RbCdCl₃ (space group Pnma, No. 62), S-on-Cl substitution, direct coordinates 0.47 0.25 0.1, Wyckoff symbol 4c by r2SCAN+rVV10 with HSE06 band edges -> emission width at 300 K (electron capture at charge 0) 0.57 eV
Pd4S (space group P-421c), dilute Cu solute by r2SCAN (remark: it replaces Pd; with a chemical potential of -0.01 eV for the replaced atom) -> heat of solution from its element 0.10 eV
KPO₃ (space group P2₁/c, No. 14), Ca-on-K substitution, Wyckoff 4e, fractional coordinates (0.23, 0.08, 0.88), defect formation energy minimized over allowed chemical potentials by r2SCAN with HSE06 band edges -> formation energy with Fermi level in mid gap 0.24 eV
CePdGa₆(0 0 1) surface (space group P4/mmm, No. 123), a half layer of Ce termination above Ga by r2SCAN -> outer atoms move out from slab middle (Ce) -0.42 Å
KInP₂O₇(0 0 1) surface (space group P2₁/c, No. 14), a half layer of O termination above O by r2SCAN -> outer atoms move out from slab middle (O) 0.04 Å
zinc-blende InP, pair made of a Se-on-P substitution and a Si-on-In substitution by HSE06 (remark: shallow levels aren't counted) -> only stable charge 2 e
ZnGa₂O₄ (space group Imma, No. 74), missing Ga atom, crystallographic site 4e, x/a = 0, y/b = 0.25, z/c = 0.63 by HSE06 (remark: further charges may be stable) -> transition level above valence band (-2/-3) 1.50 eV, transition level below conduction band (-2/-3) 1.87 eV
CsErZnSe₃ (space group Cmcm, No. 63), N-on-Se substitution, direct coordinates 0 0.95 0.25, Wyckoff symbol 4c by r2SCAN+rVV10 with HSE06 band edges (remark: further charges may be stable) -> unpaired electrons (charge 0) 1, unpaired electrons (charge -1) 0.00
Pb0.25Mn0.75S (space group Fm-3m), random alloy by r2SCAN+rVV10 -> volume 19.6 Å³/atom
hexagonal La₂O₃ (space group P3̄m1, No. 164), Ti-on-La substitution by HSE06 -> emission width at 300 K (hole capture at charge 0) 0.79 eV
MnPt₇(1 1 0) surface (space group Fm3̄m, No. 225), a half layer of Pt termination above MnPt₃ by r2SCAN -> work function 5.16 eV
diamond cubic Si, Se substitutional by HSE06 -> transition level above valence band (+2/+1) 0.54 eV, transition level below conduction band (+2/+1) 0.61 eV, transition level above valence band (+1/0) 0.90 eV, transition level below conduction band (+1/0) 0.24 eV; vs expt.: Si (Fd-3m): defect level below the conduction band = 0.5932 eV (for Se, double donor, ++/+, substitutional, 1s(A1)), defect level below the conduction band = 307 meV (for Se, substitutional double donor, neutral state D0 (0/+)), defect level below the conduction band = 306.63 meV, or 0.30663 eV (for Se, neutral substitutional donor, ground state 1s(A1), photothermal ionisation spectroscopy)
zinc-blende SiGe, pair made of a missing Ge atom and a missing Si atom, ordered alloy phase by r2SCAN (remark: v_Ge–v_Si can rearrange into a lower defect) -> transition level above valence band (-1/-2) 0.50 eV, transition level above valence band (-2/-3) 0.80 eV
4H-SiC, pair made of a P-on-C substitution and a P-on-Si substitution by r2SCAN -> metastable transition level above valence band (+2/+1) 2.00 eV, metastable transition level above valence band (+1/0) 2.08 eV
cubic ZrOS, missing O atom, at the chemical potential limit most favorable to the defect by r2SCAN with HSE06 band edges (remark: further charges may be stable) -> formation energy with Fermi level at valence band top (charge +2) -2.64 eV, formation energy with Fermi level at valence band top (charge +1) -0.94 eV, formation energy with Fermi level at valence band top (charge 0) 1.32 eV
Sc2ZrO (space group Cmmm), (110) surface, ending in Sc over O by r2SCAN -> work function 3.26 eV